Calculated properties

- FeCo4 (C2/m), (100) surface, 10.7 Å film: PBEsol magnetic moment per atom 1.83 μB/atom
- In2CTe (R3m), chlorine-for-tellurium substitution, sublattice concentration 1/7: PBEsol substitution energy -0.53 eV
- TaWSe3Te (P3m1), neutral hydrogen interstitial defect, 24-atom host supercell: optB88-vdW density of states N(E) averaged over approximately E_F ± 0.4 eV 0.328 states/eV per atom
- ordered Hf0.5Zr0.5STe0.75Se0.25, freestanding sheet: SevenNet-0 (machine-learned potential) alloy formation energy referenced to the corresponding HfZrS2Se2 and HfZrS2Te2 sheets -8.911 meV atom⁻¹
- ordered In0.375Al0.625P (Cm), neutral indium-on-phosphorus antisite (site 6 of 8), 32-atom host supercell: r²SCAN (remark: doubtful) net μ_spin per cell 0.222 μ_B, largest single-site spin moment (m_max) 0.019 μ_B
- ordered Sn0.25Ge0.75Se (P2_1/m), freestanding sheet, 2-layer: HSE06 theoretical smallest direct gap 1.610 eV
- HFeSe2 (Pnnm): vdW-DF-C09 magnetic moment per atom 0.25 μB/atom
- zirconium silicon telluride (ZrSiTe) (P4/nmm), (100)-oriented surface, 20.4-Å-thick slab: PBEsol vacuum work function 4.30 eV
- InBP2 (11-20) surface (R3m), 7.2-Å-thick slab: LDA surface energy per unit area 0.35 J m⁻²
- ordered Ge0.25Si0.75O2 (Cmmm), niobium-for-germanium substitution, sublattice concentration 1/4: PBE0+D3(BJ)-ATM (remark: doubtful) theoretical max. energy gap near E_F 3.449 eV
- ordered Hf0.5Zr0.5 (11-20) surface (P-6m2), 8.0-Å-thick slab: PBE surface energy per unit area 1.75 J m⁻²
- GeZrO4 (100) surface (Cmmm), 6.6-Å-thick slab: rigid-ion Morse (force field) surface energy per unit area 2.21 J m⁻²
- titanium monoarsenide (TiAs) (P6_3/mmc), (11-20)-oriented surface, 5.4-Å-thick slab: PBEsol surface energy per unit area 1.65 J m⁻²
- ordered Mg0.5Zn0.5 (100) surface (Pmmn), 6.2-Å-thick slab: PET-OMat-S (machine-learned potential) surface energy per unit area 0.59 J m⁻²
- D022-TiGa3 (100) surface, 3.8-Å-thick slab: LDA (remark: doubtful: it includes the strain energy of another functional's geometry) surface energy per unit area 1.72 J m⁻²
- NbMoTe4 (P-6m2), neutral molybdenum self-interstitial, 24-atom host supercell, chemical potentials taken from the elemental phases: rVV10 ΔE_f 1.82 eV
- ordered Ge0.5Si2.5N4 (I-4), neutral germanium-on-silicon antisite (site 1 of 2), 28-atom host supercell, chemical potentials taken from the elemental phases: PET-OMat-S (machine-learned potential) ΔE_f 2.45 eV
- Mn3Fe3Si2 (R3m), aluminum-for-silicon substitution (next to 6 Fe and 2 Mn), sublattice concentration 1/8: PBE (remark: doubtful) lattice parameter a 3.970 Å, c lattice constant 19.51 Å, ⟨d_NN⟩ (dopant site, 8-fold coordination) 2.478 Å, relative change in mean atomic volume 0.878 %
- GaAl2P3 (11-20) surface (P3m1), 7.8-Å-thick slab: AM05 VBM depth below vacuum 5.41 eV
- FeYAsS (100) surface (P4/nmm), 8.9-Å-thick slab: PBE surface energy per unit area 0.35 J m⁻²
- Be3CdS3Se (R3m), (11-20) surface, 7.2 Å film: PBEsol VBM depth below vacuum 5.70 eV
- GaAl6 (R-3m), lead-for-aluminum substitution (site 2 of 3), sublattice concentration 1/24: PBEsol (remark: doubtful) density of states N(E) averaged over approximately E_F ± 0.4 eV 0.374 states/eV per atom
- LaAlTe3 (I-4m2), (100) surface, 6.6 Å film: PBEsol nearest-neighbor distance averaged over all atoms 2.748 Å, film thickness (nucleus to nucleus) 6.953 Å, smallest interatomic separation 2.563 Å
- Cu2InAlO4 (R-3m), Zn substituting for Al, 1 in 4: r²SCAN substitution energy 4.16 eV
- Co3NiSi2 (P21/m), (010) surface, 5.5 Å film: revPBE density of states N(E) averaged over approximately E_F ± 0.2 eV 1.260 states/eV per atom
- δ-Pd2Al3, cadmium-for-aluminum substitution (6-fold site), sublattice concentration 1/18: r²SCAN lattice parameter a 4.237 Å, c lattice constant 5.189 Å, ⟨d_NN⟩ (dopant site, 6-fold coordination) 2.671 Å, relative change in mean atomic volume 1.600 %
- HfTiSi2 (Pmc21), Ag substituting for Ti, 1 in 8: AM05 density of states N(E) averaged over approximately E_F ± 0.4 eV 0.416 states/eV per atom
- TaW, (100) film, about 8 Å thick, with Ti for the outermost Ta: PBEsol density of states N(E) averaged over approximately E_F ± 0.2 eV 1.161 states/eV per atom
- WTi2VO8 (C222): TPSS (remark: doubtful: it includes the strain energy of another functional's geometry) E_form -2.54 eV atom⁻¹
- rutile germanium(IV) oxide, neutral germanium vacancy, 24-atom simulation cell, O-rich chemical potentials: PBEsol (remark: doubtful) ΔE_f 6.43 eV
- TiNbC2 (11-20) surface (R-3m), 4.6-Å-thick slab: r²SCAN surface energy per unit area 3.71 J m⁻²
- NbWTi2O8 (Cm), neutral W-on-Ti antisite (site 1 of 2), 36-atom cell: r²SCAN mean outward relaxation of the nearest neighbours around the defect -0.023 Å, max. displacement of host atoms 0.151 Å